Calculated properties

Within rev-vdW-DF2, the band of the symmetric C-H stretch of CH2 bonded to two C (mixed with the C-H stretch of CH2 bonded to two C; one mode per cell) at the reacting site after the step Ru(chd)(CO)3 → Ru(chd)(CO)2* + CO (chd = 1,3-cyclohexadiene) on β-Si3N4(0001) with 6.0 NH2 and 6.0 NH per nm² (1.5 nm² cell) (remark: such values missed their lab check in r2SCAN+rVV10; the product may have lower forms) is found to have a harmonic wavenumber of 2886 cm^-1.
Within PBEsol on HSE06 geometries, the (Fe_i–Au_Si) defect complex in diamond cubic Si (charge +1, spin 1, about Cs symmetry, nucleus: Si with 3 Si at 2.36 to 2.38 Å, 1 Au at 2.49 Å and 1 Fe at 2.57 Å, 2.57 Å from the atom with the most spin, mean of 2 alike) (remark: another electronic state than HSE06's; may be spin-contaminated) is found to have a net unpaired spin inside the atomic Voronoi polyhedron of -0.008 electrons.
Within DFT (LDA), the P21/c phase of ZrO2 (on a (101) polar-phase template at +1% epitaxial strain, each phase in its own minimum-energy orientation) (remark: not checked against measurements) is found to have a film energy relative to the polar orthorhombic phase (Pca2_1) film of 75.4 meV per formula unit.
Within DFT (r2SCAN), the recoil ejection of AlF from the surface of reconstructed amorphous Al2O3 with OH, plus 3.6 HF per nm² (AlF with its shared ligands kicked outward normal to the surface, its Al bonded to 5 surface O atoms and its F atoms making 1 bonds to surface Al, Al 3.63 Å under the uppermost atom, 1.11 nm², 0 K) (remark: a learned potential made the glass) is found to have a mean Bader charge on the bonded O neighbors before the kick of -1.63 e.
Randomly placed interstitial B atoms in RuAl (Pm-3m) (2.8 per 100 lattice sites) was studied in DFT (PBEsol), where its root-mean-square displacement of atoms from their ideal lattice positions equals 0.13 Å, its largest principal strain against the equal-volume perfect lattice in any cell, good to 2 points equals 0.4 %, its average number of Al neighbors per interstitial atom equals 2 and its average number of Ru neighbors per interstitial atom equals 4.
Within ωB97M-V/SMD//B3LYP-D4, the aqueous cleavage of the Ge-Ge bond of GeH2-Ge on an edge of a ten-atom cage cut from germanium and capped with H, as on a (100) face (a cluster model of germanium) by F⁻ (direct reaction in 1 M etchant without forming an adduct, 3 extra explicit solvent waters) (remark: this method missed its lab check) is found to have a Gibbs free energy of the reactant complex relative to the separated reactants at 25 °C of 29.9 kJ/mol, a ΔG_INT1 vs. separate reactants (broken bond, new group on the central atom, 25 °C) of 128.2 kJ/mol, a Gibbs free energy of the second intermediate (bond cleaved, new group on the central atom) relative to the separated reactants at 25 °C of 130.2 kJ/mol, a ΔG‡ for Ge-F cleavage with H transfer via TS3 measured from the separated reactants at 25 °C of 154.9 kJ/mol and a ΔG of the product complex vs. separated reactants (25 °C) of 84.2 kJ/mol.
Cu migration by the interstitial mechanism in Si2N2O (Cmc21) (path: the lowest for long-range travel along one line, charge 0) was studied in hybrid DFT (HSE06) (remark: the supercell may bias an open shell's anisotropy; not checked against measurements), where its biaxial strain sensitivity of the activation energy for migration, (001) plane, tension positive equals -49 meV/% and its strain coefficient of the migration energy under uniaxial tension along [100] equals -7 meV/%.
Within RPBE at r²SCAN's lattice, the (N_i–B_Ga) defect complex in wurtzite GaN (P6_3mc) (charge +3, Cs symmetry, local vibrational mode: the highest of 13, shared by the defect's N and B) is found to have a harmonic wavenumber of 1299 cm^-1.
Within r²SCAN+rVV10, the band of the O-H stretch of weakly hydrogen-bonded OH bonded to Si (one mode per cell) at the reacting site before the step O-Ru(C5H5)(CO)2* + H2O → O-Ru(OH)(CO)2* + CpH (earlier: RuCpEt(CO)2 binds at O-H and loses Et as C2H6) on α-cristobalite SiO2(101) with 4.9 single silanols per nm² (1.6 nm² cell) (remark: not checked against measurements) is found to have an IR band intensity per simulation cell (electric field along the surface normal) of 59 km/mol.
HI on I/Mo(321) at an I precoverage of 6.3 atoms/nm² (slab area 1.11 × 10⁻¹⁴ cm² per cell) was studied in rev-vdW-DF2 (remark: an adsorbed state may be short-lived), where its minimum adsorbate–surface I–Mo distance equals 2.86 Å and its I-H bond length of the adsorbed species equals 1.70 Å.
Within r²SCAN+rVV10, initially bare monoclinic WO3(001), after adsorbing 2.8 HF per nm² (1.08 nm² cell) (remark: from a provisional projection) is found to have an average H–O ICOHP of added H bonded to 1 O of -9.12 eV and an average H–O ICOBI of added H atoms coordinated to 1 O of 0.73.
Within r²SCAN + T-matrix and Boltzmann transport, a Zr_B center in cubic BN (1 × 10²⁰ cm⁻³ neutral defects, each with 1 unpaired spin) (remark: this method missed its lab check; leaves out scattering by the defect's spin or reorientation; the force constants are rough) is found to have a phonon thermal conductivity degradation (T = 300 K) of 70 % and an additional thermal resistivity at 300 K of 2.9 m K/kW.
a 3-atom Co cluster on hydroxylated monoclinic HfO2(-111), with 2.3 terminal OH and 2.3 bridging OH per nm² (unreacted with the surface) was studied in rev-vdW-DF2 (remark: the same calculation in r2SCAN+rVV10 missed its lab check; rests on an intact structure that is metastable against reacting with the surface), where its energy of the non-flat (heaped or upright) geometry referenced to the flat-lying geometry equals 0.47 eV.
Within PBEsol on HSE06 geometries, a v_Si center in tetragonal ZrSiO4 (I4_1/amd) (charge 0, spin 1, about C1 symmetry, nucleus: O with 1 O at 1.20 Å and 2 Zr at 2.46 to 2.68 Å, 1.2 Å from the atom with the most spin) (remark: a lower, rearranged state exists; the state is in doubt) is found to have an isotropic ¹⁷O hyperfine constant A_iso of -12.7 MHz, a ¹⁷O anisotropic hfi parameter (A∥ − a)/2 of 34.2 MHz, an eQV_zz/h at the ¹⁷O nucleus of -9.94 MHz and a net unpaired spin inside the atomic Voronoi polyhedron of 0.774 electrons.
Interstitial N in C (Fd-3m) (charge -1, C2v symmetry, local vibrational mode: the 2nd highest of 2) was studied in DFT (r2SCAN), where its mode kinetic energy fraction on the defect N equals 0.54, its kinetic energy distribution (KED) fraction for one carbon atom 1.37 Å from the defect's nitrogen equals 0.21, its kinetic energy distribution (KED) fraction for one carbon atom 1.38 Å from the defect's nitrogen equals 0.21 and its tilt of the defect N atom's oscillation direction away from ⟨110⟩ equals 0 degrees.
A Mo atom (in Cl4Mo; bonded to 4 Cl, and to O and 2 Ir of the surface) of reacted MoCl5 (split into Cl4Mo (on Ir and O) and Cl (on Ir)) on Ir(111) with one fcc-bound O atom per four top-layer Ir atoms (2×2 periodicity) (at a coverage of 0.98/nm²) was studied in r²SCAN ΔSCF on r²SCAN+rVV10 geometries (remark: not checked against measurements; other products may be lower; less sure for a transition metal in a compound), where its Mo 3d5/2 core-level shift vs. Mo bonded to 6 C in gaseous molybdenum hexacarbonyl (adsorbate-free surface work function added) equals 0.28 eV, its initial-state part of the Mo 3d5/2 shift (relative to Mo bonded to 6 C in gaseous hexacarbonylmolybdenum, after adding the adsorbate-free surface's work function) equals 3.54 eV and its final-state (screening) part of the Mo 3d5/2 shift (relative to Mo bonded to 6 C in gaseous hexacarbonylmolybdenum, after adding the adsorbate-free surface's work function) equals -3.26 eV.